First-principles data

Formula, Symmetry, System, Theory, Specific surface energy [J/m^2]
(0001) V2ZnGaN surface, "P3m1, No. 156", -, r2SCAN, 1.1
(111) Heusler Cu2ZrAl surface, "Fm-3m, No. 225", -, PBE, 1.7
LaMg3Ru2, P6/mmm, (10-10) surface, r2SCAN, 0.6
(001) SrBe2N2 surface, "I4/mcm, No. 140", -, r²SCAN+rVV10, 1.3